formula; symmetry; case; method; remark; isotropic ⁹¹Zr HFCC [MHz]
aluminum nitride (AlN); -; pair made of Ga at the Al position and Zr at the Al position, charge 0, spin 1/2, about Cs symmetry, nucleus: Zr with 5 N at 2.06 to 2.72 Å, part of the defect and with the most spin; HSE06 hybrid DFT; "hardly checked against measurements for such a metal; much of the isotropic part may be the PAW potential's error; the isotropic part is numerically unsure by about 3 MHz; the orbital term is left out, and may be large; the isotropic part lacks core polarization"; 86.5
monoclinic ZrO2; P21/c; Ge on Zr's site next to Hf on Zr's site, charge -1, spin 1/2, about C1 symmetry, nucleus: Zr with 7 O at 2.04 to 2.28 Å, 3.65 Å from the atom with the most spin; r2SCAN on HSE06 geometries; "this charge is never the stable one; the isotropic part is numerically unsure by about 3 MHz; the isotropic part lacks core polarization; in a test radical the isotropic part was over 25% off the all-electron value"; -6.50
α-aluminum oxide; R-3c; pair made of Zn at the Al position and Zr at the Al position, charge +1, spin 1/2, about C1 symmetry, nucleus: Zr with 6 O at 1.96 to 2.19 Å, part of the defect, 4.28 Å from the atom with the most spin; DD-PBE0 on HSE06 geometries; "the isotropic part is numerically unsure by about 3 MHz; the isotropic part lacks core polarization"; 0.00
ZrSiO4; I41/amd; F on O's site next to P on Si's site, charge -1, spin 1/2, about C1 symmetry, nucleus: Zr with 1 F at 2.10 Å and 7 O at 2.17 to 2.33 Å, 3.47 Å from the atom with the most spin; DD-PBE0 on HSE06 geometries; "hardly checked against measurements for such a metal; this charge is never the stable one; much of the isotropic part may be the PAW potential's error; the isotropic part is numerically unsure by about 3 MHz; the orbital term is left out, and may be large; the isotropic part lacks core polarization"; 43.4
baddeleyite-type hafnia; -; pair made of Zr at the Hf position and the O self-interstitial, charge +1, spin 1/2, about C1 symmetry, nucleus: Zr with 8 O at 2.10 to 2.29 Å, part of the defect, 2.18 Å from the atom with the most spin; HSE06 hybrid DFT; "this charge is never the stable one; the isotropic part is numerically unsure by about 3 MHz; the isotropic part lacks core polarization"; 9.56
ordered Hf0.5Zr0.5O2; Pc; pair made of C at the O position and F at the O position, polar orthorhombic phase, Hf and Zr in alternate (001) planes, charge -2, spin 1/2, on the O site with 1 Hf and 2 Zr at a mean 2.11 Å and the O site with 2 Hf and 2 Zr at a mean 2.19 Å, about C1 symmetry, nucleus: Zr with 7 O at 2.08 to 2.22 Å, 3.31 Å from the atom with the most spin; PBEsol on HSE06 geometries; "hardly checked against measurements for such a metal; much of the isotropic part may be the PAW potential's error; the isotropic part is numerically unsure by about 3 MHz; the orbital term is left out, and may be large; the isotropic part lacks core polarization"; 22.5
quartz (silicon dioxide); P3221; pair made of Ga at the Si position and Zr at the Si position, charge 0, spin 1/2, about C1 symmetry, nucleus: Zr with 4 O at 1.90 to 2.05 Å, part of the defect, 2.05 Å from the atom with the most spin; PBEsol on HSE06 geometries; "HSE06, which gave the structure, may spread the hole too far; the isotropic part is numerically unsure by about 3 MHz; the isotropic part lacks core polarization"; 14.1
diamond (carbon); -; Zr on a lattice site, charge +1, spin 1/2, about Cs symmetry, nucleus: Zr with 12 C at 1.90 to 2.65 Å, part of the defect, 1.9 Å from the atom with the most spin; HSE06 hybrid DFT; "the isotropic part is numerically unsure by about 3 MHz; the isotropic part lacks core polarization"; 28.1